r2SCAN+rVV10 gives a short-circuited thin-film capacitor of (001)-oriented P4mm PbTiO3 contacted by the SrO planes of two SrRuO3(001) electrodes (17 cation planes thick, ending in TiO2, cubic perovskite SrRuO3 strained to fit the film, abrupt single-domain model, with Sn in place of all the outermost cations at its top interface, polarized away from the top interface, at the interface that the polarization points toward) (remark: not checked against measurements) an areal density of contacts from the film's Ti to the electrode's O of 6.6 per nm², a shortest length of contacts from the film's Ti to the electrode's O of 1.81 Å, a mean length of contacts from the film's Ti to the electrode's O of 1.81 Å, an areal density of contacts from the film's O to the electrode's Sr of 26.6 per nm², a shortest length of contacts from the film's O to the electrode's Sr of 2.95 Å and a mean length of contacts from the film's O to the electrode's Sr of 2.95 Å.